First-principles data

## orthorhombic YCoSn (space group Pnma), (100) face, 3.6 Å film
DFT (r2SCAN) results
specific surface energy: 1.24 J/m2

## tetragonal LaIrPtSi<sub>2</sub> (space group P4/nmm), (100) face, 6.3 Å film
mBEEF results
remark: doubtful: it includes the strain energy of another functional's geometry
specific surface energy: 1.61 J/m2

## hexagonal VSn (space group P6/mmm), (10-11) face, 7.6 Å film
DFT (PBEsol) results
specific surface energy: 1.81 J/m2

## trigonal Co<sub>3</sub>AuSn<sub>2</sub> (space group P-3m1), (10-10) face, 3.7 Å film
DFT-LDA results
remark: doubtful: it includes the strain energy of another functional's geometry
specific surface energy: 1.79 J/m2

## tetragonal AgAl<sub>8</sub> (space group I4/mmm), (100) face, 12.8 Å film
DFT (PBEsol) results
specific surface energy: 1.17 J/m2

## Pt3Sn (space group P63/mmc), (0001) surface, 4.6 Å film
HSE12s results
remark: doubtful: it includes the strain energy of another functional's geometry
specific surface energy: 1.31 J/m2

## orthorhombic AgInS<sub>2</sub> (silver indium disulfide) (space group Pna2<sub>1</sub>), (100) face, 3.5 Å film
r2SCAN+D4 results
specific surface energy: 0.45 J/m2

## AgInSn3 (space group C2/m), (110) surface, 12.7 Å film
DFT (PBEsol) results
specific surface energy: 0.56 J/m2